Calculated properties

antifluorite Rb2S (Fm-3m, No. 225), biaxially strained by -1.6% in the (001) plane
functional: GW (G0W0@PBE)
computed minimum direct band gap: 4.123 eV

InBPSb (P3m1, No. 156)
functional: HSE06@PBE
computed minimum direct band gap: 1.168 eV

B3 ZnO, +2.4% (001) biaxial strain, out-of-plane dimension fixed
functional: GGA-PBE
computed minimum direct band gap: 0.527 eV
experiment: unstrained ZnO (zinc blende, F-43m): band gap 3.27 eV

antifluorite Li2Se (Fm-3m, No. 225), biaxially strained by +0.5% in the (001) plane
functional: HSE06@PBE
computed minimum direct band gap: 4.367 eV

AlB2N3 (I-4m2, No. 119), biaxially strained by -0.5% in the (100) plane
functional: PBEsol+D3(BJ)
computed minimum direct band gap: 3.399 eV

zinc-blende CdS (F-43m), +2.4% biaxial strain in the (001) plane, other dimensions held
functional: PBEsol+D3
computed minimum direct band gap: 1.076 eV
experiment: unstrained CdS (cubic, F-43m): band gap 2.41 eV

rocksalt PbSe (Fm-3m, No. 225), biaxially strained by -0.5% in the (111) plane
functional: PBE0
computed minimum direct band gap: 1.331 eV
experiment: unstrained PbSe (rocksalt, Fm-3m): smallest direct gap 0.29 eV (300 K, direct)

Al2ZnO4 spinel, +0.8% [001] uniaxial strain
functional: HSE06@PBE
computed minimum direct band gap: 5.931 eV